Computed values

## film of MgB2(0001) on SrO(100)
r2SCAN+rVV10 results
remark: this method failed a lab check: work of separation
work of separation: 1.68 J/m²

## Pm-3m TmTl(110) on Pnma CaTiO3(100)
r2SCAN+rVV10 with HSE06 band edges results
remark: this method failed a lab check: a barrier's change between two metals on one substrate; 4f levels left out
electron barrier: 0.109 eV
hole barrier: 3.82 eV

## KCl(100)/AgAlTe2(110) heterojunction
r2SCAN+rVV10 with HSE06 band edges results
valence offset (film less substrate): -2.70 eV
conduction offset (film less substrate): 1.93 eV

## SnS(100)/Ag5SbS4(010) heterojunction
r2SCAN+rVV10 with HSE06 band edges results
valence offset (film less substrate): 1.19 eV
conduction offset (film less substrate): 0.940 eV

## 1L HfSe2 supported on ZrN(100)
r2SCAN+rVV10 results
unrelaxed work of separation: 1.48 J/m²
spacing: 2.82 Å
work function of the contact: 2.20 eV
change of vacuum level on adding the sheet: 2.54 eV

## Fe2Na2GeO6 (P4_3, tetragonal)
r2SCAN+U results
largest atomic moment: 3.70 μB
magnetisation: 0.00 T
lead of parallel spins over the best other order: -183.6 meV per magnetic atom

## SiO2 (P6_1, hexagonal)
r²SCAN results
calculated band gap: 6.5 eV
lab value: SiO2 (phase not stated): band gap 8.8 eV (approximate value)

## In0.4375Ga0.5625P0.3125Sb0.6875/InAsP (P content 93.75%) heterojunction grown on GaSb(001)
HSE06 + SOC results
hole barrier from the first layer into the second: 0.635 eV
calculated second layer's gap: 0.901 eV

## AgTaO3/NaSbO3 on SrTiO3(001)
a dielectric-dependent hybrid + SOC results
remark: this method failed a lab check: barrier for electrons
electron barrier from the first layer into the second: -1.29 eV

## film of Ar(100) on Ca4Sb2O(001)
r2SCAN+rVV10 results
work of separation: 0.103 J/m²
shortest distance across: 3.14 Å
interface dipole: -0.528 eV

## In0.25Ga0.75As/In0.5Al0.5As0.0625P0.9375 on GaAs(001)
HSE06 + SOC results
electron barrier from the first layer into the second: 0.411 eV
hole barrier from the first layer into the second: 0.814 eV
calculated first layer's gap: 0.950 eV
calculated second layer's gap: 2.18 eV

## R-3c Ni3C(01-12) on P42/mnm MgSb2O6(101)
r2SCAN+rVV10 with HSE06 band edges results
remark: this method failed a lab check: a barrier's change between two metals on one substrate
electron barrier: 0.474 eV
hole barrier: 2.80 eV